Calculated properties

- BaSb2F12 (space group P-1): r²SCAN+rVV10 distance to the convex hull 0.0 meV atom⁻¹, cohesive energy per atom 4.17 eV atom⁻¹, crystal density 4.86 g/cm³, energy of formation including the spin-orbit interaction -2.931 eV atom⁻¹
- Hf4InSn (space group Cmmm): r2SCAN imaginary part of the interband dielectric function at 3 eV 21, imaginary part of the interband dielectric function at 5 eV 12
- Rb2Se2 (space group P-62m): r²SCAN+rVV10 electron DOS effective mass 0.81 m0, N_c at 300 K 1.8e+19 per cm³, gap to the next-higher conduction band 0.16 eV, effective hole mass 2.5 m0, m*_DOS,h 5.1 m0, hole effective density of states (Nv) at 300 K 2.9e+20 per cm³
- CaAg4ZnIn2 (space group R-3m): r2SCAN average Bader charge of Ca 1.40 e, average Bader charge of Ag -0.48 e, average Bader charge of Zn 0.28 e, average Bader charge of In 0.11 e
- RbBiSiS4 (space group P21/c): r²SCAN+rVV10 Pugh's ratio B/G 1.57, longitudinal acoustic velocity 3.31 km/s, shear-wave speed c_s 1.94 km/s, average speed of sound 2.15 km/s, Debye temperature T_D 216 K, minimum lattice thermal conductivity 0.45 W/mK
- Cs3TaSe4 (space group Pnma): r²SCAN+rVV10 effective mass of electrons 2.30 m0
- Ra2LaMoO6 (space group C2/m): r²SCAN+U distance to the convex hull 0.0 meV atom⁻¹, crystal density 7.86 g/cm³, energy of formation including the spin-orbit interaction -2.935 eV atom⁻¹
- HfTaFe2 (space group P4/mmm): r2SCAN unscreened plasma frequency 4.02 eV, rms band velocity at the Fermi level 4.06 ×10⁵ m/s, bulk resistivity × electron mean free path 13.0 ×10⁻¹⁶ Ω m², plasma frequency along the direction where it is lowest 4.02 eV, largest intraband plasma frequency 4.03 eV, product of resistivity and electron mean free path along the most favourable axis 12.5 ×10⁻¹⁶ Ω m²
- Sr2Pd5Cu5 (space group Pmmm): r2SCAN real permittivity ε′ at 633 nm -4.0, ε″(633 nm) 15
- FePd (space group P4/nmm): r2SCAN bare intraband plasma frequency ħω_p 6.13 eV, lowest of the three principal unscreened plasma energies 5.36 eV, plasmonic quality factor −ε_1/ε_2 at 633 nm 0.32, percentage of solar radiation absorbed by an opaque slab 34 %, luminous transmittance T_lum for a 10 nm thin film 22 %, width of the hyperbolic region 0.00 eV
- C38H32F2N2Si2 (space group P-1): r²SCAN+rVV10 electric field gradient V_zz at N -10.3 ×10²¹ V/m², η of the EFG at N 0.31, magnitude of e²qQ/h at the N site 5.07 MHz, frequency of the uppermost N NQR line 4.19 MHz, electric field gradient V_zz at Si 7.00 ×10²¹ V/m², η of the EFG at Si 0.04
- SrAg2TiS4 (space group I222): r2SCAN electron DOS effective mass 1.8 m0, N_c at 300 K 6e+19 per cm³, gap to the next-higher conduction band 0.06 eV, effective hole mass 0.33 m0, m*_DOS,h 0.34 m0, hole effective density of states (Nv) at 300 K 5e+18 per cm³